Computed values

Task: estimate the ωB97X-D3(BJ) result for gaseous YS (name: yttrium monosulfide).
Answer: Y–S interatomic distance 2.256 Å